Relaxed structures from a DFT study of Be on C's site in SiC (P63mc); 4H polytype, on the quasi-cubic site of C

They can include metastable forms, forms that only their symmetry keeps from distorting, and reference structures, such as a clean host or a free molecule. Many lattices were held, and may come from another functional. Learned potentials proposed many of the starting structures, and made any amorphous part.

A supercell with the defect (1 Be, 79 C and 80 Si atoms, charge +1, net moment 3 μB), relaxed in HSE06:
160
Lattice="-6.1558 10.6622 0 7.6948 -2.6655 -10.0772 -12.3116 -5.3311 0" pbc="T T T"
C -6.18 -5.302 -8.192
C -3.052 -5.297 -8.189
C -7.699 -2.667 -8.192
C -4.617 -2.662 -8.188
C -1.533 -2.652 -8.19
C 1.524 -2.663 -8.19
C 4.575 -2.662 -8.192
C -9.221 -0.035 -8.192
C -6.153 0 -8.187
C -3.077 -0.001 -8.188
C 0.002 0.004 -8.19
C 3.077 0 -8.187
Be -10.777 2.665 -8.227
C -7.652 2.672 -8.189
C -4.602 2.667 -8.189
C -1.541 2.654 -8.191
C 1.54 2.667 -8.187
C -6.156 5.333 -8.185
C -3.082 5.33 -8.188
C -0.017 5.294 -8.193
Si -0.008 -3.552 -7.558
Si -6.163 -3.528 -7.551
Si -3.066 -3.523 -7.555
Si -7.677 -0.906 -7.551
Si -4.614 -0.887 -7.558
Si -1.536 -0.88 -7.56
Si 1.535 -0.887 -7.561
Si -6.122 1.775 -7.553
Si -3.075 1.77 -7.558
Si 0.001 1.776 -7.561
Si 3.074 1.775 -7.558
Si -4.62 4.441 -7.556
Si -1.561 4.415 -7.557
Si -3.114 7.103 -7.556
Si -4.616 -6.033 -7.487
Si 4.608 -0.886 -7.55
Si -9.073 1.687 -7.487
Si -7.688 4.448 -7.546
Si 1.537 4.435 -7.55
Si -0.169 7.012 -7.486
C -7.693 -6.221 -5.658
C -9.234 -3.553 -5.663
C -6.16 -3.551 -5.66
C -3.08 -3.55 -5.664
C -10.774 -0.884 -5.658
C -7.695 -0.891 -5.66
C -4.62 -0.89 -5.665
C -1.54 -0.886 -5.665
C 1.538 -0.888 -5.665
C -6.151 1.777 -5.66
C -3.079 1.776 -5.664
C 0 1.779 -5.665
C -7.697 4.443 -5.655
C -4.619 4.442 -5.662
C -1.544 4.44 -5.664
C -6.16 7.108 -5.664
C -3.084 7.107 -5.664
C -12.336 1.764 -5.628
C -9.211 1.766 -5.625
C -10.773 4.469 -5.626
Si -6.168 -5.319 -5.019
Si -7.697 -2.665 -5.034
Si -4.618 -2.662 -5.037
Si -1.54 -2.662 -5.046
Si -9.23 -0.014 -5.018
Si -6.154 0 -5.036
Si -3.082 -0.001 -5.048
Si 0 0.002 -5.05
Si 3.077 0.001 -5.046
Si -10.772 2.667 -5.048
Si -7.676 2.672 -5.018
Si -4.612 2.667 -5.037
Si -1.54 2.665 -5.046
Si 1.539 2.667 -5.046
Si -9.221 5.345 -5.019
Si -6.153 5.334 -5.037
Si -3.081 5.331 -5.038
Si -0.005 5.314 -5.02
Si -4.62 7.997 -5.046
Si -1.557 8.002 -5.021
C -9.227 -5.334 -3.157
C -10.772 -2.659 -3.158
C -3.086 -0.004 -3.16
C 0 0 -3.152
C -10.773 2.665 -3.157
C -1.54 2.671 -3.159
C -7.702 7.992 -3.159
C -4.612 7.993 -3.159
C -7.696 -2.666 -3.146
C -4.619 -2.666 -3.149
C -12.313 -0.004 -3.14
C -9.234 -0.003 -3.139
C -6.158 -0.001 -3.148
C -13.854 2.666 -3.14
C -7.69 2.668 -3.138
C -4.616 2.666 -3.148
C -12.314 5.333 -3.139
C -9.231 5.333 -3.139
C -6.155 5.331 -3.148
C -3.077 5.331 -3.149
Si -10.755 -4.432 -2.558
Si -1.557 0.897 -2.56
Si -6.156 8.865 -2.56
Si -7.693 -4.44 -2.515
Si -12.311 -1.78 -2.521
Si -9.231 -1.777 -2.515
Si -6.156 -1.777 -2.518
Si -3.08 -1.778 -2.526
Si -13.852 0.887 -2.516
Si -10.772 0.889 -2.517
Si -7.693 0.889 -2.516
Si -4.62 0.889 -2.522
Si -15.391 3.555 -2.521
Si -12.31 3.554 -2.517
Si -9.233 3.553 -2.518
Si -6.151 3.557 -2.514
Si -3.079 3.555 -2.522
Si -10.771 6.221 -2.516
Si -7.691 6.218 -2.517
Si -4.615 6.217 -2.522
C -10.744 -4.426 -0.658
C -1.567 0.903 -0.66
C -6.156 8.854 -0.66
C -12.31 -1.778 -0.622
C -9.232 -1.775 -0.62
C -6.156 -1.777 -0.622
C -13.85 0.889 -0.621
C -10.772 0.889 -0.623
C -7.694 0.89 -0.623
C -4.619 0.889 -0.624
C -15.389 3.555 -0.622
C -12.309 3.554 -0.622
C -9.233 3.552 -0.624
C -6.152 3.556 -0.62
C -3.077 3.555 -0.625
C -13.847 6.22 -0.62
C -10.77 6.22 -0.622
C -7.693 6.218 -0.622
C -4.614 6.219 -0.625
C -9.234 8.884 -0.626
Si 0 -0.001 -0.258
Si -10.771 -2.656 -0.006
Si -7.695 -2.666 0.001
Si -12.311 0.002 -0.003
Si -9.233 0.004 -0.003
Si -6.16 -0.001 -0.003
Si -3.089 -0.006 -0.01
Si -13.847 2.664 -0.002
Si -10.772 2.665 -0.001
Si -7.694 2.666 -0.003
Si -4.617 2.665 -0.002
Si -1.54 2.674 -0.009
Si -15.38 5.327 -0.005
Si -12.308 5.33 -0.002
Si -9.234 5.327 -0.004
Si -6.154 5.331 -0.001
Si -3.078 5.33 -0.006
Si -10.777 7.994 -0.003
Si -7.705 7.99 -0.009
Si -4.609 7.991 -0.009
